Calculated properties

Formula & Symmetry & System & Functional & Minimum Ti-Cu distance [Å] & Offset Δr(Ti) from the lattice site [Å] \\
\hline
Cu & Fm-3m & Mo-Ti pair (Mo on Cu's site and Ti on Cu's site), 108-site supercell, 2.49 Å apart, on lattice sites 2.53 Å apart, sharing 4 host neighbours & r2SCAN & 2.57 & 0.03 \\